First-principles data

When the Mn-Co-Zn compound MnCoZn4 (P4/mmm, tetragonal) (uniaxially strained by -3% along [100]) is calculated with DFT-LDA, the density of electronic states g(E) within roughly 0.2 eV on either side of the Fermi level is 0.638 states/eV per atom, the degree of spin polarisation around EF is -28.71 % and the largest local magnetic moment (spin contribution) is 2.465 μ_B.
When Cd3ZnSeTe3 (Cm, monoclinic) is calculated with vdW-DF-cx (remark: doubtful: it includes the strain energy of another functional's geometry), the formation enthalpy is -0.3 eV/atom.